Q: What does LAK on r²SCAN geometries give for an O atom (of a hydroxyl; neighbours Ga at 1.84 Å (which has 5 O), Zn at 2.00 Å (5 O); H at 0.995 Å; 1.0 Å from the defect) at interstitial H (charge -1; as a hydroxyl; nearest metals Zn at 2.3 Å, Ga at 2.5 Å, Zn at 2.8 Å, Ga at 2.9 Å and Ga at 3.2 Å) in amorphous InGaZnO4 (remark: such values missed their lab check; a learned potential made the glass; it may ionize in a larger cell; metals trap two of the electrons, and in HSE06 such forms are almost never as stable as charge +1; includes a lasting rearrangement of the glass)?
A: The C_Q(¹⁷O) is 5.64 MHz and the EFG asymmetry parameter η is 0.75.

Task: estimate the r²SCAN result for an O atom (bonded to 4 Zn; 3.54 Å from the defect) at an O vacancy (charge 0; the missing O was bonded to 2 Ga and 1 Zn; nearest metals Ga at 1.4 Å, Ga at 1.6 Å, Zn at 1.7 Å, Ga at 3.1 Å and Ga at 3.5 Å) in amorphous mixed oxide of indium, gallium and zinc in the atomic proportions 1:1:4 (remark: such values missed their lab check; a learned potential made the glass).
Answer: C_Q(¹⁷O) -2.85 MHz and EFG asymmetry parameter η 0.87